Simulation summary

At the DFT (PBEsol) level, GaGe2P (I-42d) shows a reciprocal of the direction-averaged inverse hole effective mass of 0.076 m₀, a G_VRH of 46.26 GPa, a VRH Young's modulus of 113.5 GPa, a C11 of 113.8 GPa and a C12 of 48.36 GPa.

At the DFT (PBEsol) level, BeZn4S4Te (R3m) (remark: doubtful: the gap is so narrow that the bands may be inverted) shows a reciprocal of the direction-averaged inverse hole effective mass of 0.267 m₀.

According to EV93, NaBZrO4 (I-4) has a reciprocal of the direction-averaged inverse hole effective mass of 3.020 m₀.

At the r2SCAN+D3(BJ)-ATM level, MgBe2ZnS4 (P-42m) shows a reciprocal of the direction-averaged inverse hole effective mass of 0.541 m₀ and a maximum zone-centre vibrational frequency of the computational cell of 563.8 1/cm.

According to DFT (PBEsol), SrLuAuSTe2 (Cmcm) has a reciprocal of the direction-averaged inverse hole effective mass of 0.230 m₀, a G_VRH of 27.05 GPa, a VRH Young's modulus of 69.30 GPa, an isotropic Poisson ratio (VRH) of 0.281 and a speed of sound (longitudinal, polycrystalline) of 3.333 km/s.

According to r2SCAN+rVV10, Sn3S5Se (R3) has a reciprocal of the direction-averaged inverse hole effective mass of 1.075 m₀.

At the rSCAN level, MgHfIrTl (F-43m) shows a reciprocal of the direction-averaged inverse hole effective mass of 0.469 m₀.

According to r2SCAN meta-GGA, AlGaTe5 (I-4) has a reciprocal of the direction-averaged inverse hole effective mass of 0.460 m₀, a maximum zone-centre vibrational frequency of the computational cell of 325.7 1/cm and an energy relative to the composition-weighted average of Ga2Te5 and Al2Te5 in their I4/m forms of 1.297 meV per atom.

At the DFT (PBEsol) level, Li2AcAlTe3S (Cm) shows a reciprocal of the direction-averaged inverse hole effective mass of 0.504 m₀, a G_VRH of 18.81 GPa, a VRH Young's modulus of 48.13 GPa, a maximum zone-centre vibrational frequency of the computational cell of 424.9 1/cm, an isotropic Poisson ratio (VRH) of 0.279 and a speed of sound (longitudinal, polycrystalline) of 3.374 km/s.

At the r2SCAN meta-GGA level, RbLiZnO2 (P3m1) shows a reciprocal of the direction-averaged inverse hole effective mass of 1.486 m₀.

At the DFT (PBEsol) level, AgInGa4TeS3Se4 (Cm) shows a reciprocal of the direction-averaged inverse hole effective mass of 0.795 m₀, a G_VRH of 17.80 GPa, a VRH Young's modulus of 46.36 GPa, a maximum zone-centre vibrational frequency of the computational cell of 322.1 1/cm, an energy relative to the composition-weighted average of AgInGa4S4Se4 and AgInGa4Te4Se4 in their P-42m forms of -0.463 meV per atom and an isotropic Poisson ratio (VRH) of 0.302.

According to DFT (PBEsol), Na2CdSnSe3S (P1) has a reciprocal of the direction-averaged inverse hole effective mass of 0.512 m₀, a G_VRH of 6.42 GPa, a VRH Young's modulus of 17.67 GPa, a maximum zone-centre vibrational frequency of the computational cell of 328.8 1/cm, an energy relative to the composition-weighted average of Na2CdSnS4 and Na2CdSnSe4 in their I-4 forms of 0.445 meV per atom and an isotropic Poisson ratio (VRH) of 0.375.

At the mBEEF level, Ba3MgO4 (Pmmm) shows a reciprocal of the direction-averaged inverse hole effective mass of 0.896 m₀.

According to DFT (PBEsol), LiCaIrH6 (F-43m) (remark: doubtful: two programs disagree under PBEsol) has a reciprocal of the direction-averaged inverse hole effective mass of 6.953 m₀.

At the DFT (PBEsol) level, KLi2F3 (Immm) (remark: doubtful) shows a reciprocal of the direction-averaged inverse hole effective mass of 2.305 m₀.

At the WC level, ZnSiN2 (R-3m) shows a reciprocal of the direction-averaged inverse hole effective mass of 0.672 m₀.

At the DFT (PBEsol) level, FrNa2I2Br (Cm) (remark: doubtful) shows a reciprocal of the direction-averaged inverse hole effective mass of 1.311 m₀.

According to rSCAN, Ga3Al3P5As (P3m1) has a reciprocal of the direction-averaged inverse hole effective mass of 0.354 m₀.

At the r2SCAN meta-GGA level, SrPbCdO2ICl (Cm) shows a reciprocal of the direction-averaged inverse hole effective mass of 1.106 m₀.

At the DFT (PBEsol) level, Sc2InYN4 (Cm) shows a reciprocal of the direction-averaged inverse hole effective mass of 0.609 m₀, a G_VRH of 116.5 GPa, a VRH Young's modulus of 289.4 GPa, an isotropic Poisson ratio (VRH) of 0.242 and a speed of sound (longitudinal, polycrystalline) of 7.618 km/s.

At the HSE06 hybrid DFT level, PbSn2ZnSe4 (Cm) shows a reciprocal of the direction-averaged inverse hole effective mass of 0.405 m₀ and a maximum zone-centre vibrational frequency of the computational cell of 216.8 1/cm.

At the r2SCAN+D3(BJ) level, LiScI4 (P2/m) (remark: doubtful) shows a reciprocal of the direction-averaged inverse hole effective mass of 0.946 m₀.

According to r2SCAN+D3(BJ)-ATM, Al4Te3S (Cm) has a reciprocal of the direction-averaged inverse hole effective mass of 0.502 m₀, a maximum zone-centre vibrational frequency of the computational cell of 452.2 1/cm and an energy relative to the composition-weighted average of AlTe and AlS in their P-3m1 forms of 42.64 meV per atom.

According to DFT (PBEsol), Cd4In6O12Te (I-43m) (remark: doubtful) has a reciprocal of the direction-averaged inverse hole effective mass of 0.446 m₀.